Compound & Case & Functional & Remark & Equilibrium charge state for E_F = E_VBM of a-HfO2 [e] & q at E_F = E_CBM of amorphous HfO2 [e] \\
\hline
H_i point defect near the interface of a-HfO2 on a-SiO2 & 1.8 Å deep in the amorphous HfO2 measured from interface #1, number of bonds: 1 to O for charge +1 e, 2 to Hf for charge -1 e & DFT-r2SCAN & one site in one model; shallow levels aren't counted; its depth differs with its charge & 1 & -1 \\
O vacancy with added H near the amorphous HfO2/amorphous Al2O3 interface & 1.9 angstroms inside the Al2O3 (amorphous) from interface 1 & HISS & one site in one model; shallow levels aren't counted; the passivant doesn't stay bonded at the defect & 3 & 1 \\